Computed values

Crystal	Space group	System	Functional	Remark	Result
orthorhombic CaGe	No. 63	-	DFT-HSE06	-	lowest optical phonon frequency at Γ (imaginary shown as negative) 85.28 cm-1
PtTe2	Fd-3m	-	DFT-r2SCAN	without LO-TO splitting	ω_max(Γ) 178 cm-1
rhombohedral Pb4S2SeTe	No. 160	-	DFT-r2SCAN	doubtful	CBM effective mass 0.15 m₀
GaAlN2	R-3m	+2.4% uniaxial strain along [11-20]	DFT-HSE06	-	theoretical band gap 3.3 eV
orthorhombic La2ScGa2	No. 71	-	DFT-PBEsol	without LO-TO splitting	ω_max(Γ) 187 cm-1
Ta2NbW3C3	P3m1	-	r2SCAN+D3(BJ)-ATM	-	density of states N(E) averaged over approximately E_F ± 0.2 eV 0.317 states/eV per atom
rhombohedral Al2GaAs3	No. 146	lattice parameters set to Al2GaP3 values	rev-vdW-DF2	-	theoretical minimum direct band gap 1.500 eV
rhombohedral Cd3ZnSTe3	No. 160	biaxial ε_∥ = +3%, (11-20) plane	DFT-HSE06	-	lowest optical phonon frequency at Γ (imaginary shown as negative) 28.11 cm-1
orthorhombic Hf3ZrTi2Au3Cu3	No. 35	+1.2% strain applied along the [001] axis	DFT-r2SCAN	-	cell volume per atom 17 Å³ per atom
monoclinic Ag3Al2GaSe6	No. 5	-	DFT-HSE06	-	theoretical band gap 1.5 eV
tetragonal HfTi3Ge2	No. 107	-	DFT-PBEsol	-	bulk modulus B_0 137 GPa
monoclinic K2PbI4	No. 12	-	DFT-PBEsol	-	theoretical band gap 2.4 eV
orthorhombic AlBN2	No. 26	under 4 GPa	DFT-HSE06	-	theoretical minimum direct band gap 6.170 eV
trigonal BaAlAs2O8	No. 164	lattice parameters set to BaAlP2O8 values	DFT-PBEsol	-	lowest optical phonon frequency at Γ (imaginary shown as negative) -166.9 cm-1
cubic MgZnIn2F6	No. 225	-	DFT (LDA)	-	CBM effective mass 0.41 m₀
tetragonal TaPt	No. 123	-	PET-OMAD-S (machine-learned potential)	-	ω_max(Γ) of the simulation cell 197.2 cm-1
Zr2MoB6	P6/mmm	-	SevenNet-0 (machine-learned potential)	-	bulk modulus B_0 251 GPa
tetragonal Sc3Au2Cu	No. 123	-	SevenNet-0 (machine-learned potential)	-	Voigt–Reuss–Hill shear modulus 14.90 GPa; Hill-averaged Young's modulus 42.54 GPa; c11 110.8 GPa; c12 95.03 GPa; c13 89.97 GPa; c33 105.0 GPa
ZnSiBi2	I-42d	-	DFT-PBEsol	metallic, and in good metals electrons carry most of the heat; the lattice part leaves out scattering by electrons, so may be too high	lowest optical phonon frequency at Γ (imaginary shown as negative) 29.44 cm-1; orientation-averaged phonon thermal conductivity at 300 K 6.260 W/(m K); phonon thermal conductivity κ_ph in the plane normal to c at 300 K 6.277 W/(m K); lattice thermal conductivity in the c direction at 300 K 6.227 W/(m K); isotopically pure lattice thermal conductivity κ_pure at 300 K, averaged over x, y and z 6.329 W/(m K)
ThCr2Si2-type LaCo2P2	I4/mmm	-	DFT-PBEsol	-	lowest optical phonon frequency at Γ (imaginary shown as negative) 115.6 cm-1
tetragonal PbTiO3	No. 99	+1.5% strain applied along the [110] axis	DD-RSH-CAM	-	theoretical minimum direct band gap 4.173 eV
monoclinic Na2Hf2O5	No. 12	+0.75% strain applied along the [100] axis	optB88-vdW	-	theoretical band gap 3.5 eV
AuReO4	I-4	-	mBEEF	-	cell volume per atom 20 Å³ per atom
Fe3GaAl2	P4/mmm	-	PBEsol+SOC	doubtful	net magnetization 0.1 μB per atom